Simulation summary

* Y2Ga5Al (I4/mmm): r²SCAN Vzz at the Y nucleus -0.70 ×10²¹ V/m², electric field gradient asymmetry η at the yttrium nucleus 0.30, Vzz at the Al nucleus 2.40 ×10²¹ V/m², electric field gradient asymmetry η at the aluminum nucleus 0.00, absolute value of the nuclear quadrupole coupling constant of aluminum 8.51 MHz, frequency of the uppermost Al NQR line 2.55 MHz
* monoclinic InPdLa2O6 (P21/c): r²SCAN bulk modulus divided by modulus of rigidity 2.94, vl 5.59 km/s, shear-wave speed cs 2.70 km/s, average speed of sound 3.04 km/s, Debye temperature TD 379 K, minimum lattice thermal conductivity 1.1 W m⁻¹ K⁻¹
* orthorhombic RaK4Cl6 (Cmcm): r²SCAN+rVV10 mean K Bader volume 21.2 Å3, mean Ra Bader volume 31.4 Å3, mean Cl Bader volume 38.0 Å3
* monoclinic Pa2Li3NaSe6 (C2/m): r²SCAN enthalpy of formation -1.53 eV/atom
* triclinic Ge3Si13 (P1): HSE06 calculated band-gap energy 1.10 eV
* monoclinic Cu2MgCa3 (C2/m): r²SCAN mean Bader effective charge QB of Ca 1.06 e, mean Bader effective charge QB of Mg 0.72 e, mean Bader effective charge QB of Cu -1.96 e
* O3-type sodium titanium disulfide: r²SCAN free-carrier plasma energy without interband screening 1.66 eV, minimum Drude plasma frequency over polarization directions 0.05 eV, lowest-energy plasmon 1.38 eV, extent of the optically clear region above the plasmon energy 0.82 eV, solar absorptance αs (opaque) 72 %, visible light transmittance of a 10 nm film 82 %
* ZnAlSn2As4 (I-42m): r²SCAN+rVV10 resistivity–mean free path product along the worst axis 34.7 ×10⁻¹⁶ Ω m²
* trigonal Sn2In2CaBa (P-3m1): r²SCAN volume 32.4 Å³ per atom
* orthorhombic GaAu3Sr2 (Pmm2): r²SCAN elastic constant C44 14.4 GPa, elastic constant C55 20.8 GPa, elastic constant C66 21.9 GPa
* orthorhombic AlPbTlF6 (Imma): r²SCAN ΔE(VB1–VB2) 0.28 eV
* hexagonal Al6Y2Ca (P6/mmm): r²SCAN enthalpy of formation -0.44 eV/atom
* C4H6CuN3 (I-42d): r²SCAN+rVV10 pressure derivative of the band gap -109 meV/GPa, calculated volumetric deformation potential of the energy gap 2.84 eV, calculated slope of the minimum direct gap vs. ln(V/V0) 2.02 eV, bulk modulus of elasticity 26.1 GPa
* tetragonal Sn2PdRhSr (I-4m2): r²SCAN per-atom electron population of the occupied Sn(5p) states 2.9, EF-referenced center of mass of the occupied Sn 5p partial DOS -2.90 eV
* SrAg2TeSe4 (Imma): r²SCAN+rVV10 partial DOS of Ag 4d states at EF per eV and Ag atom 0.12, partial DOS of Sr 4d states at EF per eV and Sr atom 0.032, partial DOS of Te 5s states at EF per eV and Te atom 0.006, partial DOS of Te 5p states at EF per eV and Te atom 0.25, partial DOS of Se 4p states at EF per eV and Se atom 0.23
* tetragonal InMn4Zr5 (P4/mmm): r²SCAN interband ε2 at 3 eV 13, interband ε2 at 5 eV 8.6
* tetragonal CoHfAs2 (P4/nmm): r²SCAN Vzz at the Hf nucleus -10.5 ×10²¹ V/m², electric field gradient asymmetry η at the hafnium nucleus 0.00, absolute value of the nuclear quadrupole coupling constant of hafnium 858 MHz, frequency of the uppermost Hf NQR line 184 MHz, Vzz at the Co nucleus 0.56 ×10²¹ V/m², electric field gradient asymmetry η at the cobalt nucleus 0.00
* cubic SnSr2 (Fm-3m): r²SCAN with spin–orbit coupling VB spin splitting 0.00 meV, linear-in-k valence-band spin-splitting parameter 0.00 eV Å, conduction-electron spin splitting 0.00 meV, conduction-band spin-splitting constant α 0.00 eV Å
* tetragonal Ga3ZnAu4Ca2 (P-4m2): r²SCAN real part of the relative permittivity at 633 nm -15, imaginary part of the dielectric constant at a wavelength of 633 nm 19
* monoclinic PuPdBaS3 (P21/m): r²SCAN shifted to the HSE06 gap calculated absorption edge offset above Eg 0.23 eV, E_onset (direct absorption, α = 10/μm) 1.16 eV
* monoclinic ULiK2Se4 (P2/m): r²SCAN+rVV10 shifted to the HSE06 gap refractive index in the long-wavelength limit 2.37, optical dielectric constant 5.60, index of refraction at 589 nm 2.62, Δn (long-wavelength limit) 0.323, optical anisotropy Δn (589 nm) 0.437, E_onset (direct absorption, α = 1/μm) 1.90 eV
* monoclinic NaCeO5P (C2/c): r²SCAN shifted to the HSE06 gap E_onset (direct absorption, α = 1/μm) 4.24 eV, calculated absorption edge offset above Eg 0.23 eV, E_onset (direct absorption, α = 10/μm) 4.51 eV, direct optical absorption coefficient α at λ = 589 nm 0.00 per μm, ideal solar cell efficiency for a 0.5 μm thick absorber with direct absorption only 0.0 %
* orthorhombic Cu2La2Si (Cmmm): r²SCAN color coordinate L* 78, CIELAB a* -3, b* value -1, C* value in CIELAB color space 4
* tetragonal MnAg2SrS4 (I-42m): r²SCAN enthalpy of formation -0.88 eV/atom